DFT results

Task: estimate the RPBE on rescaled r2SCAN geometries result for O at a vacancy trap on the Mo sublattice of Mo2C in Pbcn (O next to 5 Mo and 2 C, including the vacancy's formation, O taken from H2O with release of H2, removed Mo referred to the pure element) (remark: not checked against measurements; a lower form may have been missed).
Answer: solution energy (without zero-point energy) 3.82 eV and solution energy (with zero-point energy from r2SCAN) 3.61 eV

Q: What does LDA give for TiO2 in the rutile structure with Lu on 1 of the Ti sites and F on 1 of the O sites in 16 formula units (lowest arrangement found, stress-free, space group Cm, the ideal rutile cell's axes a ≤ b) (remark: not checked against measurements; the rutile cell can't hold a distortion that may lower it; undoped rutile TiO2 comes out much too soft; includes local shifts around the defects)?
A: The mean polar displacement of Ti along a is 0.006 Å, the mean polar displacement of Ti along b is 0.006 Å and the mean polar displacement of Ti along c is 0.011 Å.

Q: What does rev-vdW-DF2 give for an ordered monolayer of the carboxylic acid C13H26O2 (R-COOH → RCOO* + ½ H2, R = dodecyl) on bare Pt(111) (3.75 molecules per nm², 1 per cell) (remark: this kind of calculation missed its lab check; such changes were mostly too negative)?
A: The change in work function on coating is -1.85 eV.

Task: estimate the HSE result for As on N's site next to As on N's site in wurtzite GaN in P63mc (charge +1, spin 1/2, about Cs symmetry, nucleus: Ga with 3 N at 1.92 to 1.93 Å and 1 As at 2.28 Å, 2.28 Å from the atom with the most spin, mean of 2 alike) (remark: the isotropic part lacks core polarization).
Answer: isotropic ⁶⁹Ga hyperfine coupling a -26.2 MHz and axial ⁶⁹Ga hyperfine coupling b (A∥ = a + 2b) -1.20 MHz

Q: What does r2SCAN-D4/SMD//B3LYP-D4 give for the aqueous oxidation of the Ge-H bond of GeH(SiH3)2-H (a SiGe cluster model) by peracetic acid with HF (3 further explicit waters, etchant at 1 mol/L, its parts already together, one-step oxidation) (remark: this method missed its lab check; the change with temperature is unreliable; B3LYP-D4 and ωB97M-V disagree, so the saddle may be misplaced; ωB97M-V's barriers for Ge and SiGe are far above those from measured etch rates)?
A: The log10 of the Eyring rate per bond in s⁻¹ (80 °C, 1 mol/L of preassociated etchant) is 1.8.

Q: What does RPBE//r2SCAN+rVV10 give for the reaction Sn* + 4 F* + 4 HI(g) → Sn vacancy + SnI4(g) + 4 HF(g) at a top Sn atom (originally bonded to 6 F) on SnF4(001) (1.65 nm² cell) (remark: r2SCAN+rVV10 missed its lab check on which materials etch)?
A: The overall reaction energy per atom removed is -0.96 eV.

Task: estimate the r2SCAN molecular dynamics result for one impact of a neutral 25 eV Ar atom on hydroxylated monoclinic HfO2(-111), with 2.3 terminal OH and 2.3 bridging OH per nm², after 4.6 exchanges per nm² of OH for Cl (incident along the normal, aimed at a point 0.1 Å from the highest Hf atom, on a line that passes 1.97 Å from Cl 1.2 Å above the top and 0.10 Å from Hf 0.3 Å below the top, slab at 0 K) (remark: the total energy wasn't well conserved; one trajectory, not a mean).
Answer: kinetic energy of the atoms that stay (at the run's end, after 388 fs) 5.02 eV, gain in potential energy (at the run's end, after 388 fs) 6.07 eV and energy carried off by the damping that stands for the surrounding solid (at the run's end, after 388 fs) 3.87 eV

Task: estimate the PBEsol (partly with r2SCAN force constants) + T-matrix and Boltzmann transport result for the point defect Se_O in sapphire (Al2O3) (charge +4, Se relaxed off the site, like an interstitial beside a vacancy, no free-carrier scattering, 1e20 defects/cm³, averaged over directions) (remark: the same calculation in r2SCAN missed its lab check on dopants that give free carriers; the defect's scattering is probably a little low).
Answer: lattice thermal conductivity at 300 K (free paths limited by boundaries to 20 nm) 8.51 W/(m K), lattice thermal conductivity at 300 K (free paths limited by boundaries to 100 nm) 12.1 W/(m K) and lattice thermal conductivity at 300 K (free paths limited by boundaries to 1000 nm) 17.4 W/(m K)

Q: What does harmonic transition-state theory on RPBE//rev-vdW-DF2 give for dissociation of adsorbed HI into adsorbed H and I on Si-terminated TaSi2(10-12) precovered with 7.9 Si per nm² (1.53 nm² cell)?
A: The log10 of the reaction probability per collision from the gas (300 °C) is -4.8.

Task: estimate the r²SCAN result for an O atom (bonded to 4 In at 2.08 to 2.22 Å) in amorphous 10:1:1 indium-gallium-zinc oxide (defect-free, quenched sample 5) (remark: such values missed their lab check; a learned potential made the glass).
Answer: quadrupole coupling C_Q of ¹⁷O -1.75 MHz and field-gradient asymmetry η 0.74

Q: What does HSE06-D3//r2SCAN+rVV10 give for atomic Br adsorbed on bare monoclinic ZrO2(-111) (coverage 0.75 per nm²) (remark: not checked against measurements)?
A: The adsorption energy (negative if bound) is -1.25 eV and the adsorption energy (against half a free Br2 molecule) is -0.10 eV.

Task: estimate the HSE result for the Ti-for-Si substitution in the near-interface region of SiO2 on polar-oriented 4H-SiC (1.3 Å into the 4H-SiC from interface 2, the C face, (000-1), of 4H-SiC against SiO2, at a site bonded to 4 C) (remark: one site in one model; shallow levels aren't counted; includes a wider rearrangement of the stack; its depth differs with its charge).
Answer: stable charge with the Fermi level at the VBM of 4H-SiC 1 e and stable charge with the Fermi level at the CBM of 4H-SiC -2 e